Computed values

According to r²SCAN, the hydrogen interstitial (H_i) in quartz (silicon(IV) oxide) (space group No. 154) (charge -1, C1 symmetry, local vibrational mode: the highest of 3, mainly a stretch of Si-H) has an isotope shift of the harmonic wavenumber (D in place of the defect's H) of -574.3 cm-1, a harmonic H/D wavenumber ratio (D in place of the defect's H) of 1.391 and an isotope shift of the harmonic wavenumber (³⁰Si in place of ²⁸Si at a Si 1.51 Å from the defect's H) of -1.5 cm-1.
At the r²SCAN level, carbon on the silicon site complexed with a scandium-on-silicon substitution (C_Si–Sc_Si) in 4H-carborundum (4H polytype, charge 0, Cs symmetry, local vibrational mode: the highest of 4, mainly a stretch of C-C) shows an isotope shift of the harmonic wavenumber (¹³C in place of ¹²C at the defect's C) of -25.5 cm-1 and an isotope shift of the harmonic wavenumber (¹³C in place of ¹²C at a C 1.42 Å from the defect's C) of -20.7 cm-1.
According to r²SCAN, a titanium-on-silicon substitution complexed with the hydrogen interstitial (Ti_Si–H_i) in β-trisilicon tetranitride (charge -2, Cs symmetry, local vibrational mode: the highest of 7) has an isotope shift of the harmonic wavenumber (¹⁵N in place of ¹⁴N at an N 2.12 Å from the defect's H) of -1.1 cm-1.
According to r²SCAN, the carbon interstitial complexed with the nitrogen interstitial (C_i–N_i) in c-elemental silicon (charge -1, Cs symmetry, local vibrational mode: the 4th highest of 6) has an isotope shift of the harmonic wavenumber (¹⁵N in place of ¹⁴N at the defect's N) of -16.3 cm-1 and an isotope shift of the harmonic wavenumber (³⁰Si in place of ²⁸Si at a Si 1.74 Å from the defect's N) of -5.2 cm-1.
At the r²SCAN level, indium on a lattice site complexed with the hydrogen interstitial (In_Ge–H_i) in germanium-I (at the measured lattice, charge 0, Cs symmetry, local vibrational mode: the highest of 3, mainly a stretch of Ge-H) (remark: the cell may be too small; rough, as the stretch pulls hard on its neighbours) shows an isotope shift of the harmonic wavenumber (D in place of the defect's H) of -600.5 cm-1 and a harmonic H/D wavenumber ratio (D in place of the defect's H) of 1.409.
At the r²SCAN level, a silicon-on-hafnium substitution complexed with the hydrogen interstitial (Si_Hf–H_i) in o-hafnium(IV) oxide (space group No. 29) (charge -1, C1 symmetry, local vibrational mode: the 3rd highest of 6, a bend or wag of H across its bond to Si) shows an isotope shift of the harmonic wavenumber (³⁰Si in place of ²⁸Si at the defect's Si) of -2.0 cm-1 and an isotope shift of the harmonic wavenumber (¹⁸O in place of ¹⁶O at an O 1.64 Å from the defect's Si) of -14.1 cm-1.
At the r²SCAN level, B on Ga's site next to Zn on Ga's site in wurtzite GaN (space group P63mc) (charge -1, C1 symmetry, local vibrational mode: the 3rd highest of 8) (remark: may lie within the host's longitudinal optical band) shows an isotope shift of the harmonic wavenumber (¹⁰B in place of ¹¹B at the defect's B) of 11.2 cm-1.
At the r²SCAN level, the hydrogen interstitial (H_i) in boron nitride (space group No. 216) (charge -1, C3v symmetry, local vibrational mode: the 2nd highest of 2, a bend or wag of H across its bond to B, 2-fold degenerate) shows an isotope shift of the harmonic wavenumber (D in place of the defect's H) of -511.7 cm-1 and a harmonic H/D wavenumber ratio (D in place of the defect's H) of 1.362.
According to r²SCAN, Si on Ga's site next to Si on Ga's site in InGaZnO4 (space group P2/m) (Ga and Zn ordered in rows, charge +2, Ci but nearly C2h symmetry, local vibrational mode: the 3rd highest of 8) (remark: its lab check passed, but had no case like this) has an isotope shift of the harmonic wavenumber (³⁰Si in place of ²⁸Si at both of the defect's Si) of -12.5 cm-1.
According to r²SCAN, the fluorine interstitial complexed with the oxygen interstitial (F_i–O_i) in zincblende GeSi (an ordered alloy, charge -1, Cs symmetry, local vibrational mode: the 7th highest of 7 found about its light atoms, in a phonon gap) (remark: its lab check passed, but had no case like this; the defect has a further local mode, which wasn't calculated) has an isotope shift of the harmonic wavenumber (¹⁸O in place of ¹⁶O at the defect's O) of -0.4 cm-1.
At the r²SCAN level, a carbon-on-aluminum substitution complexed with a calcium-on-aluminum substitution (C_Al–Ca_Al) in sapphire (aluminum(III) oxide) (charge -2, C1 symmetry, local vibrational mode: the highest of 2, mainly a stretch of O-C) (remark: its lab check passed, but had no case like this) shows an isotope shift of the harmonic wavenumber (¹³C in place of ¹²C at the defect's C) of -29.4 cm-1 and an isotope shift of the harmonic wavenumber (¹⁸O in place of ¹⁶O at an O 1.31 Å from the defect's C) of -25.3 cm-1.
At the r²SCAN level, a boron-on-silicon substitution (B_Si) in hafnon (hafnium(IV) silicate) (charge -1, D2d symmetry, local vibrational mode: the highest of 3, in a phonon gap) (remark: its lab check passed, but had no case like this) shows an isotope shift of the harmonic wavenumber (¹⁰B in place of ¹¹B at the defect's B) of 30.1 cm-1.